Computed values

* bct indium, at p = 8 GPa: r²SCAN+rVV10 in-plane ρ0 × λ (⊥ c) 6.285 10⁻¹⁶ Ω m², c-axis resistivity scaling figure of merit (ρ0λ) 6.222 10⁻¹⁶ Ω m²
* tetra-auricupride (AuCu): PBE in-plane ρ0 × λ (⊥ c) 7.804 10⁻¹⁶ Ω m², c-axis resistivity scaling figure of merit (ρ0λ) 9.042 10⁻¹⁶ Ω m²